DFT results

Compound	Space group	System	measured	Functional	Remark	Result
BeTe	F-43m	-	a = 5.626 Å (sphalerite, 298 K)	r2SCAN	-	unit cell dimension a 5.657 angstrom
Cu<sub>2</sub>SnS<sub>3</sub> (dicopper tin trisulfide)	Imm2, No. 44	(0 1 0) surface, thickness t = 22.8 Å	-	LDA	doubtful: it includes the strain energy of another functional's geometry	surface formation energy 0.47 J/m²